Calculated properties

r2SCAN+U predicts that Ni<sub>2</sub>Te<sub>3</sub>O<sub>8</sub> (space group #15) has an O 2p orbital occupancy per atom of 5.1 and an O 2p-band center vs. VBM (occupied states) of -3.13 eV.

r2SCAN gives YCu<sub>2</sub>B<sub>2</sub>C (space group #139) a C 2p orbital occupancy per atom of 3.3 and an occupied C 2p band center relative to the Fermi level of -5.32 eV.

r2SCAN gives Fe<sub>7</sub>Ga<sub>3</sub> (space group #12) a Fe 3d orbital occupancy per atom of 6.8, an occupied Fe 3d band center relative to the Fermi level of -2.73 eV, a Ga 4s orbital occupancy per atom of 1.2, an occupied Ga 4s band center relative to the Fermi level of -7.53 eV, a Ga 4p orbital occupancy per atom of 2.7 and an occupied Ga 4p band center relative to the Fermi level of -4.08 eV.

r2SCAN+rVV10 gives Ba7InSb2O2 (space group I4/mmm) a Ba 5p orbital occupancy per atom of 5.9, an occupied Ba 5p band center relative to the Fermi level of -14.15 eV, an In 5s orbital occupancy per atom of 1.6, an occupied In 5s band center relative to the Fermi level of -4.77 eV, an In 5p orbital occupancy per atom of 3.3 and an occupied In 5p band center relative to the Fermi level of -0.58 eV.

r2SCAN+rVV10 gives Li2TlVSe4 (space group I-42m) a Tl 6s orbital occupancy per atom of 1.9, a Tl 6s-band center vs. VBM (occupied states) of -4.31 eV, a Tl 6p orbital occupancy per atom of 1.0, a V 3d orbital occupancy per atom of 3.7, a V 3d-band center vs. VBM (occupied states) of -2.38 eV and a Se 4p orbital occupancy per atom of 4.7.

r2SCAN gives AgInGa<sub>6</sub> (space group #25) a Ga 4s orbital occupancy per atom of 1.2, an occupied Ga 4s band center relative to the Fermi level of -5.72 eV, a Ga 4p orbital occupancy per atom of 1.9 and an occupied Ga 4p band center relative to the Fermi level of -3.95 eV.

r2SCAN predicts that Ni<sub>6</sub>Pd<sub>2</sub>N (space group #225) has a Ni 3d orbital occupancy per atom of 8.7, an occupied Ni 3d band center relative to the Fermi level of -2.03 eV, a Pd 4d orbital occupancy per atom of 9.4, an occupied Pd 4d band center relative to the Fermi level of -3.17 eV, a N 2p orbital occupancy per atom of 4.3 and an occupied N 2p band center relative to the Fermi level of -6.71 eV.

r2SCAN+rVV10 gives Ac<sub>3</sub>N<sub>2</sub>Cl<sub>3</sub> (space group #63) a Cl 3p orbital occupancy per atom of 5.3 and a Cl 3p-band center vs. VBM (occupied states) of -4.48 eV.

r2SCAN predicts that Sc<sub>2</sub>MgZn (space group #123) has a Sc 3d orbital occupancy per atom of 2.1, an occupied Sc 3d band center relative to the Fermi level of -1.27 eV, a Zn 3d orbital occupancy per atom of 9.9 and an occupied Zn 3d band center relative to the Fermi level of -7.23 eV.

r2SCAN+rVV10 gives TlGe<sub>3</sub>Br<sub>7</sub> (space group #12) a Br 4p orbital occupancy per atom of 5.3 and a Br 4p-band center vs. VBM (occupied states) of -2.38 eV.

r2SCAN+rVV10 predicts that C9H14ClN3O3 (space group P21) has a N 2p orbital occupancy per atom of 3.4, a N 2p-band center vs. VBM (occupied states) of -5.54 eV, a Cl 3p orbital occupancy per atom of 5.7 and a Cl 3p-band center vs. VBM (occupied states) of -0.43 eV.

r2SCAN gives CoAs2 (space group Pnnm) a Co 3d orbital occupancy per atom of 7.9, an occupied Co 3d band center relative to the Fermi level of -2.01 eV, an As 4s orbital occupancy per atom of 1.7, an occupied As 4s band center relative to the Fermi level of -11.22 eV, an As 4p orbital occupancy per atom of 3.4 and an occupied As 4p band center relative to the Fermi level of -3.78 eV.

r2SCAN+rVV10 predicts that Ca<sub>2</sub>I<sub>3</sub>Cl (space group #12) has an I 5p orbital occupancy per atom of 5.7, an I 5p-band center vs. VBM (occupied states) of -1.13 eV, a Cl 3p orbital occupancy per atom of 5.8 and a Cl 3p-band center vs. VBM (occupied states) of -2.69 eV.

r2SCAN+rVV10 predicts that Ra4CaSe5 (space group R-3m) has a Se 4p orbital occupancy per atom of 5.5 and a Se 4p-band center vs. VBM (occupied states) of -0.90 eV.

r2SCAN gives Sc4AlC2S (space group P-6m2) a Sc 3d orbital occupancy per atom of 1.7, an occupied Sc 3d band center relative to the Fermi level of -2.32 eV, an Al 3p orbital occupancy per atom of 2.3, an occupied Al 3p band center relative to the Fermi level of -1.54 eV, a C 2p orbital occupancy per atom of 3.5 and an occupied C 2p band center relative to the Fermi level of -1.74 eV.

r2SCAN gives MgTi2MnIr2Al2 (space group P-4m2) a Ti 3d orbital occupancy per atom of 3.0, an occupied Ti 3d band center relative to the Fermi level of -2.33 eV, a Mn 3d orbital occupancy per atom of 5.6, an occupied Mn 3d band center relative to the Fermi level of -3.11 eV, an Ir 5d orbital occupancy per atom of 8.1 and an occupied Ir 5d band center relative to the Fermi level of -3.53 eV.